First-principles data

## F-terminated Si(100)-(2×1) (one F per dimer atom), C atom (bonded to 3 H and C; one of 3 alike) of intact adsorbed AlEt3, coverage 0.85 per nm²
r2SCAN+rVV10 results
remark: at best metastable, as a reacted form is lower
C–H bond length: 1.09 angstrom
carbon–carbon bond length: 1.54 angstrom
height h above the top non-H atom of the adsorbate-free slab: 2.5 angstrom

## amorphous Al2O3 bearing 7.2 OH groups per square nanometer, C atom (bonded to 2 H and 2 C; one of 4 alike) of intact adsorbed HexSH, coverage 0.45 per nm²
r2SCAN+rVV10 results
remark: one small patch, and a learned potential made the glass; the surface is metastable, as it has a lower form
C–H bond length: 1.10 angstrom
carbon–carbon bond length: 1.53 angstrom
height h above the top non-H atom of the adsorbate-free slab: 1.2 angstrom